Computed values

crystal & space group & theory & elastic stiffness constant C33 [GPa] & elastic stiffness constant C44 [GPa] & ν (Hill average) \\
\hline
AgNi₂Sc & P4/mmm, no. 123 & PBEsol & 207.9 & 90.62 & 0.310 \\